DFT results

Within r2SCAN + SOC + Boltzmann transport with a constant relaxation time, LaNiSb (P63/mmc, hexagonal) (r2SCAN-relaxed structure) (remark: the same calculation in r2SCAN missed its lab check on Hall coefficients for a constant mean free path; the mean Hall coefficient's sign depends on the scattering that is assumed; so anisotropic that a polycrystal's value can lie far from the mean) is found to have an ordinary R_H (B ∥ a, B → 0, 295 K) of 8.95 ×10⁻¹⁰ m³/C, an ordinary part of the weak-field Hall coefficient at 295 K for H//c (R_H < 0 if electron-like) of 17.5 ×10⁻¹⁰ m³/C and an ordinary Hall coefficient R_0 in the weak-field limit at 295 K, averaged over directions (negative for electron-like carriers) of 11.8 ×10⁻¹⁰ m³/C. Within HSE06 + Boltzmann transport with a constant mean free path, InNTi2 MAX phase (r2SCAN-relaxed structure) (remark: the same calculation in r2SCAN missed its lab check) is found to have an ordinary R_H (B ∥ a, B → 0, 295 K) of -3.35 ×10⁻¹⁰ m³/C, an ordinary part of the weak-field Hall coefficient at 295 K for H//c (R_H < 0 if electron-like) of -4.53 ×10⁻¹⁰ m³/C and an ordinary Hall coefficient R_0 in the weak-field limit at 295 K, averaged over directions (negative for electron-like carriers) of -3.74 ×10⁻¹⁰ m³/C. PtSbSe (P213, cubic) (r2SCAN-relaxed structure) was studied in HSE06 + Boltzmann transport with a constant mean free path (remark: the same calculation in r2SCAN missed its lab check; the mean Hall coefficient's sign depends on the scattering that is assumed), where its ordinary Hall coefficient R_0 in the weak-field limit at 295 K (negative for electron-like carriers) equals 2.64 ×10⁻¹⁰ m³/C. δ-Al3Pd2 (r2SCAN-relaxed structure) was studied in LAK + Boltzmann transport with a constant relaxation time (remark: the same calculation in r2SCAN missed its lab check on Hall coefficients for a constant mean free path), where its ordinary R_H (B ∥ a, B → 0, 295 K) equals 3.05 ×10⁻¹⁰ m³/C, its ordinary part of the weak-field Hall coefficient at 295 K for H//c (R_H < 0 if electron-like) equals 4.13 ×10⁻¹⁰ m³/C and its ordinary Hall coefficient R_0 in the weak-field limit at 295 K, averaged over directions (negative for electron-like carriers) equals 3.41 ×10⁻¹⁰ m³/C.